Compound & Space group & System & Method & Remark & Result & lab value \\
\hline
YAuBi2 intermetallic & P4/nmm, No. 129 & - & GGA-PBEsol & - & mean atomic volume 25.2 A^3/atom & - \\
MgV2Ga4 intermetallic & I4/mmm, No. 139 & neutral Ga vacancy defect, supercell of 28 atoms & SOGGA11 & - & density of states N(E) averaged over approximately E_F ± 0.4 eV 0.624 states/eV per atom & - \\
TaCoCuAl intermetallic & F-43m, No. 216 & (110) surface, 10.5 Å thick film & r²SCAN+rVV10 & - & surface formation energy 2.58 J m-2 & - \\
AuCoS2 & P63/mmc & (11-20) surface, 8.3 Å film & HSEsol & - & ionization energy 6.26 eV & - \\
Mg5Sb & Cmmm & - & DFT-LDA & - & density of states N(E) averaged over approximately E_F ± 0.2 eV 0.404 states/eV per atom & - \\
BaIrSO & P2_1/m, No. 11 & - & GGA-PBEsol & doubtful: the cell and its end members may not have kept one structure & formation energy referenced to the Cmcm phases of BaIrO2 and BaIrS2 47.28 meV/atom & - \\
molybdenum tin sulfide Mo2SnS6 & P3m1, No. 156 & Fe atom occupying a Mo lattice site (site 1 of 2), 1 of 8 replaced & r²SCAN+rVV10 & doubtful: the moment doesn't fit the electron count, so bands are partly filled on this k-mesh & net spin magnetization integrated over the cell 2.125 Bohr magnetons; largest local magnetic moment (spin contribution) 2.679 Bohr magnetons & - \\
sodium titanium oxide Na2TiO3 & - & (001)-oriented slab, thickness ~8 Å, Ag replacing the outermost Na atoms & optB86b-vdW & - & electron affinity (EA) 3.84 eV & - \\
BaCaMgAu2 & I-4m2 & Zn substituting for Mg, 1 in 5 & GGA-PBEsol & - & substitution energy E_sub 0.20 eV & - \\
hafnium tantalum niobium boride HfTaNb4B8 & C2/m, No. 12 & - & r²SCAN & doubtful: two programs disagree under PBEsol & extinction coefficient at 589 nm 3.097 & - \\
Zn4SSe3 & Cm & (010) surface, 3.9 Å film & BEEF-vdW & - & computed lowest direct bandgap 2.483 eV & - \\
iron zirconium bromide FeZrBr6 & C2/m, No. 12 & Cu atom occupying a Fe lattice site, 1 of 4 replaced & rVV10 & - & a-axis lattice constant 6.615 Å; b lattice parameter 11.38 Å; c-axis lattice parameter 6.280 Å; average distance from the impurity site to the 6 nearest atoms 2.677 Å; ΔV_atom/V_atom 0.379 % & - \\
Ag2Al intermetallic & P-62m, No. 189 & - & HISS & - & density of states N(E) averaged over approximately E_F ± 0.4 eV 0.227 states/eV per atom & - \\
TaNbWMo intermetallic & F-43m, No. 216 & neutral Ta vacancy defect, 32-atom cell, chemical potentials of the pure elements & GGA-PBEsol & - & defect formation energy 5.04 eV & - \\
TaTiFe intermetallic & Imma, No. 74 & - & r²SCAN & - & mean atomic volume 15.0 A^3/atom & - \\
TaW3S5Se3 & P1 & neutral Se-on-S antisite (site 2 of 5), 24-atom cell & r²SCAN+D3(BJ) & - & density of states N(E) averaged over approximately E_F ± 0.4 eV 0.203 states/eV per atom & - \\
BaCaSb & P4/nmm & neutral Sb vacancy, 24-atom cell & AM05 & - & density of states N(E) averaged over approximately E_F ± 0.4 eV 1.212 states/eV per atom & - \\
Mn2Fe intermetallic & C2/m, No. 12 & - & MEAM (force field) & - & mean atomic volume 12.2 A^3/atom & - \\
TaPd intermetallic & P4/nmm, No. 129 & (110) surface, 9.3 Å thick film & r²SCAN & - & density of states N(E) averaged over approximately E_F ± 0.2 eV 0.770 states/eV per atom & - \\
BeCd4Se2S3 & C2, No. 5 & - & r²SCAN & - & m_e* 0.16 mₑ & - \\
Y5AgIn4 intermetallic & P4/mmm, No. 123 & (110) surface, 10.0 Å thick film & r²SCAN & - & electron work function 3.49 eV & - \\
CsZn2BO3Cl2 & R32, No. 155 & F atom occupying an O lattice site, 1 of 12 replaced & r²SCAN+D3(BJ) & - & computed largest energy gap near the Fermi level 4.287 eV; computed E_LUMO − E_HOMO 0.000 eV & - \\
MnFePd3Ni3 & Pmmm & - & SOGGA11 & - & magnetization M 1.16 μ_B/atom & - \\
Ni6AuZn5 intermetallic & P2/m, No. 10 & (001) surface, 18.7 Å thick film & vdW-DF-cx & doubtful: the cell's symmetry or starting geometry may have kept it from a lower structure & electron work function 4.72 eV & - \\
strontium ruthenium manganese oxide Sr4RuMnO8 & Cmmm, No. 65 & S atom occupying an O lattice site (next to 1 Mn), 1 of 16 replaced & TASK & not the ground state & density of states N(E) averaged over approximately E_F ± 0.4 eV 0.110 states/eV per atom; net spin magnetization integrated over the cell 13.36 Bohr magnetons; largest local magnetic moment (spin contribution) 3.551 Bohr magnetons & - \\
L21 Co2MnGa & - & (110) surface, 8.0 Å thick film & GGA-PBEsol & - & density of states N(E) averaged over approximately E_F ± 0.2 eV 1.001 states/eV per atom; spin polarisation near the Fermi level 19.14 %; largest local magnetic moment (spin contribution) 3.044 Bohr magnetons & - \\
Si2Te3 & P-31m & sheet, 1 layer & r²SCAN & - & computed bandgap 0.00 eV & bulk Si2Te3 (P-31c): band gap = 2.2 eV \\
Ti3IrCo2 intermetallic & P-3m1, No. 164 & (10-10) surface, 7.3 Å thick film & GGA-PBEsol & - & density of states N(E) averaged over approximately E_F ± 0.2 eV 0.806 states/eV per atom; spin polarisation near the Fermi level 2.72 % & - \\
yttrium scandium indium nitride Y3Sc2InN6 & Cm, No. 8 & O atom occupying a N lattice site (next to 2 In, 3 Sc and 1 Y), 1 of 12 replaced & DFT-LDA & doubtful: it includes the strain energy of another functional's geometry & substitution energy E_sub -2.70 eV & - \\
SrCuPtGe2 & I-4m2 & (100) surface, 8.6 Å film & r²SCAN & - & surface formation energy 0.93 J m-2 & - \\
Ca3AlO & Pm-3m & Ta substituting for Ca, 1 in 24 & r²SCAN & doubtful & substitution energy E_sub 2.43 eV & - \\
SrAs & P-6m2 & neutral He interstitial, 32-atom cell & r²SCAN+D3(BJ) & - & computed largest energy gap near the Fermi level 0.270 eV; computed E_LUMO − E_HOMO 0.270 eV & - \\